Simulation summary

Y5Ag4Al (P4/mmm); r2SCAN meta-GGA; Y 4d orbital occupancy per atom 2.1; occupied Y 4d band centre relative to E$_{F}$ -1.93 eV; Ag 4d orbital occupancy per atom 9.7; occupied Ag 4d band centre relative to E$_{F}$ -5.24 eV; Al 3p orbital occupancy per atom 2.3; occupied Al 3p band centre relative to E$_{F}$ -2.02 eV
Ba$_{2}$MnPuSe$_{5}$ (Cmc2$_{1}$, #36); r2SCAN+rVV10; DOS(E$_{F}$) 0.19 per eV per atom